Within DFT-r2SCAN, NiRh2Pt5 in Fmmm, #69 is found to have a total magnetic moment per atom of 0.64 μB/atom. Mg8InAl2 in Imm2 was studied in DFT-r2SCAN, where its real permittivity ε′ at 633 nm equals -32 and its imaginary permittivity ε″ at 633 nm equals 31. Within r²SCAN+rVV10, Fr2TlTaO4 in Imm2, #44 is found to have an energy above the convex hull of 19 meV/atom, a density ρ of 7.55 g/cm^3 and a formation energy E_f calculated with spin–orbit coupling (SOC) of -2.202 eV atom⁻¹. InV4Se8 in F-43m, #216 was studied in DFT-r2SCAN, where its centre of gravity of the occupied Se 4p states with respect to the top of the valence band equals -3.10 eV.